Simulation summary

alpha-quartz silicon(IV) oxide (P3221), nearest-neighbor Ge_{Si}–Zr_{Si} pair, charge -1, spin 1/2, about C1 symmetry, nucleus: O with 2 Si at 1.61 to 1.62 Å, 3.2 Å from the atom with the most spin by DFT-HSE06 (remark: a lower, rearranged state exists) -> isotropic part of the ¹⁷O hyperfine tensor -9.41 MHz, ¹⁷O dipolar hyperfine coupling T (A∥ = a_iso + 2T) -1.13 MHz, ¹⁷O NQCC -5.74 MHz, η_Q 0.18, ∫(ρ↑ − ρ↓) dV over the atom's Voronoi cell 0.016 electrons, s-orbital spin population in the atom's PAW sphere 0.001 electrons
monoclinic HfO2 (P21/c), La on Hf's site next to Zr on Hf's site, charge +1, spin 1, about C1 symmetry, nucleus: O with 2 Hf at 2.05 to 2.11 Å, 1 O at 2.10 Å and 1 La at 2.34 Å, 3.36 Å from the atom with the most spin by r²SCAN on HSE06 geometries (remark: in a test radical the isotropic part was over 25% off the all-electron value) -> isotropic part of the ¹⁷O hyperfine tensor -38.7 MHz, ¹⁷O dipolar hyperfine coupling T (A∥ = a_iso + 2T) -38.5 MHz
hafnium zirconate (Pc), nearest-neighbor N_{O}–Sr_{Hf} pair, polar orthorhombic phase, Hf and Zr in alternate (001) planes, charge +2, spin 1/2, on the O site with 2 Hf and 1 Zr at a mean 2.11 Å, about C1 symmetry, nucleus: O with 2 Zr at 2.03 to 2.17 Å and 1 Hf at 2.14 Å, 2.59 Å from the atom with the most spin by DD-PBE0 on HSE06 geometries -> isotropic part of the ¹⁷O hyperfine tensor -1.56 MHz, ¹⁷O dipolar hyperfine coupling T (A∥ = a_iso + 2T) -1.81 MHz, ¹⁷O NQCC 1.53 MHz, ∫(ρ↑ − ρ↓) dV over the atom's Voronoi cell 0.009 electrons
theta-aluminium oxide, nearest-neighbor Si_{Al}–Si_{Al} pair, charge +1, spin 1/2, on the Al site with 4 O at a mean 1.77 Å and the Al site with 4 O at a mean 1.77 Å, about Cs symmetry, nucleus: O with 3 Al at 1.75 to 1.86 Å, 3.1 Å from the atom with the most spin by r²SCAN on HSE06 geometries (remark: this charge is never the stable one; in a test radical the isotropic part was over 25% off the all-electron value) -> isotropic part of the ¹⁷O hyperfine tensor -24.0 MHz, ¹⁷O dipolar hyperfine coupling T (A∥ = a_iso + 2T) -3.76 MHz
monoclinic zirconium oxide (P21/c), Ru_{Zr}, charge -1, spin 1/2, about C1 symmetry, nucleus: O with 3 Zr at 2.13 to 2.28 Å and 1 Ru at 2.23 Å, 2.23 Å from the atom with the most spin by DD-PBE0 on HSE06 geometries -> isotropic part of the ¹⁷O hyperfine tensor -5.19 MHz, ¹⁷O dipolar hyperfine coupling T (A∥ = a_iso + 2T) -2.09 MHz, ¹⁷O NQCC -2.08 MHz, ∫(ρ↑ − ρ↓) dV over the atom's Voronoi cell 0.011 electrons